Computed values

DFT-HSE06 run on near-interface Fe_Ga plus H in an a-Al2O3/a-InGaZnO4 stack, 2.3 Å into the amorphous InGaZnO4 from interface 1 (remark: one site in one model; not checked against measurements) finished: reaction energy of passivation with H2 as the atomic reservoir, EF at midgap of amorphous InGaZnO4 (negative if exothermic) = -2.47 eV